Crystal & Space group & System & Method & Remark & Result \\
\hline
tetragonal SnO2 & P42/mnm & rutile-type structure, uniaxial tension along [100], other stresses relaxed & r²SCAN & past the first instability in r2SCAN & volume change (at 25% tensile strain) 7.3 %; volume change (at 27.5% tensile strain) 8.4 %; volume change (at 30% tensile strain) 9.6 %; volume change (at 32.5% tensile strain) 10.9 %; volume change (at 35% tensile strain) 12.3 % \\
initially bare amorphous InGaZnO4, with O replaced by 2 F at 7.7 per nm² & - & recoil ejection of In from the surface, θ = 0° kick along the outward normal to In, anchored by 2 In-O and 4 In-F bonds, 1.78 Å below the highest atom, 1.16 nm² cell, 0 K & r²SCAN & a learned potential made the glass & mean length of its In-O bonds to the surface (before the kick) 2.14 Å; mean length of its In-F bonds to the surface (before the kick) 2.17 Å; Bader charge of the kicked In (before the kick) 2.09 e; mean Bader charge of the F bonded to it (before the kick) -0.74 e; mean Bader charge of the O bonded to it (before the kick) -1.25 e \\
(101)-oriented alpha-cristobalite SiO2 with a silanol number of 4.9 OH/nm2 (all single silanols) & - & reaction O-SiH(NMe2)2* + Me2NNH2 → O-SiH(NMe2)(NHNMe2)* + HNMe2 (co-reactant's ligand exchange; following O-H* + SiH(NMe2)3 → O-SiH(NMe2)2* + HNMe2; the grafted Si is bonded to one O of the surface), 1.63 nm² supercell & r2SCAN+rVV10 & - & theoretical gap of the thin slab with its surface states (before the step) 4.43 eV; theoretical gap of the thin slab with its surface states (after the step, with any gaseous product gone) 4.63 eV \\
a-In–Ga–Zn–O with cation ratio In:Ga:Zn = 2:1:1 & - & O atom (bonded to 2 In, 1 Ga and 1 Zn at 1.98 to 2.11 Å), non-defective cell, melt-quench realization 8 & LAK on r2SCAN geometries & such values missed their lab check; a learned potential made the glass & quadrupole coupling C_Q of ¹⁷O 1.70 MHz \\